{"formula": "cyclo-C(CF3)CHC(CF3)OSiO adsorbed on Rh(211)", "xc": "rev-vdW-DF2", "minimum adsorbate–surface C–Rh distance [Å]": 2.08, "minimum adsorbate–surface Si–Rh distance [Å]": 2.26, "max. F-C bond length (adsorbate) [Å]": 1.37, "maximum C–C bond distance in the adsorbate [Å]": 1.52, "max. C-O bond length (adsorbate) [Å]": 1.39, "O–Si bond length in the adsorbate [Å]": 1.72}